Calculated properties

With DFT (PBEsol), we obtain for ZrTi3Si4 in Pmmm, no. 47 a ΔHf of -0.60 eV atom⁻¹.
With DFT (PBEsol), we obtain for Nd2Li3Ag in R-3m, no. 166 (ε_[0001] = +1%, uniaxial) an average DOS within approximately ±0.2 eV of the Fermi level of 2.691 states/eV per atom, a spin polarization ratio near the Fermi energy of 72.96 %, a maximum site-projected spin moment of 3.399 μB, an E_strain of -0.094 meV per atom and a uniaxial stress (+ tensile, − compressive) of 0.284 GPa.